- Al2GaCu2 (P-3m1, No. 164): DFT (r2SCAN) E_form -0.1 eV per atom
- NiAs-type IrSb, (20-21) slab: DFT (r2SCAN) surface energy σ 1.0 J m⁻²
- MoZrTeSeS2 (P-3m1, No. 164): rev-vdW-DF2 total magnetic moment per atom 0.0 μ_B/atom
- NbRbS2 (P6_3/mmc, No. 194): r2SCAN+rVV10, without spin-orbit coupling, over all directions electron effective mass m* 0.67 m_0